According to WC, RhCoZr4 (P4/mmm) ((1,1) superlattice) has a density of states N(E) averaged over approximately E_F ± 0.4 eV of 1.007 states/eV per atom, a DOS spin polarization near E_F of -4.48 % and a highest spin magnetic moment among all atomic sites of 0.789 μ_B.
According to DFT (PBEsol), YLu (P-3m1) (4 + 4 superlattice) has a density of states N(E) averaged over approximately E_F ± 0.4 eV of 1.560 states/eV per atom.
At the DFT (PBEsol) level, GaAlFe6 (P4/mmm) ((1,1) superlattice) shows a density of states N(E) averaged over approximately E_F ± 0.4 eV of 0.994 states/eV per atom, a DOS spin polarization near E_F of -22.68 % and a highest spin magnetic moment among all atomic sites of 2.413 μ_B.
At the r2SCAN meta-GGA level, CdMgTeSe (P4/mmm) ((1,1) superlattice) shows a density of states N(E) averaged over approximately E_F ± 0.4 eV of 0.163 states/eV per atom.